First-principles data

Q: What does r2SCAN+D3(BJ)-ATM give for BaPdBi$_{2}$O$_{6}$ [R3]?
A: The lowest optical phonon frequency at Γ (imaginary shown as negative) is 93.36 cm-1, the average high-frequency dielectric constant is 7.138 and the zero-frequency electronic refractive index (directional average) is 2.672.

Q: What does hybrid DFT (HSE06) give for Ga2AlPAs2 [P3m1] (+1.5% biaxial strain in the (0001) plane)?
A: The computed band-gap energy is 1.8 eV.

Q: What does DFT (PBEsol) give for ZrTaN [P4/nmm]?
A: The average DOS within approximately ±0.2 eV of the Fermi level is 0.462 states/eV per atom, the polarization-averaged intraband plasma energy is 5.260 eV, the Drude plasma frequency for light polarized in the basal plane is 5.696 eV, the intraband plasma frequency ω$_{p}$ (E ∥ c) is 4.259 eV, the ⟨ρλ⟩ (orientational average) is 11.05 10⁻¹⁶ Ω m² and the bulk resistivity × MFP, basal plane is 9.516 10⁻¹⁶ Ω m².

Q: What does hybrid DFT (HSE06) give for GaAlB$_{2}$Sb$_{4}$ [Pmm2] ((001) biaxial strain, ε$_{∥}$ = +3%, ε$_{⊥}$ = 0)?
A: The computed band-gap energy is 0.5 eV.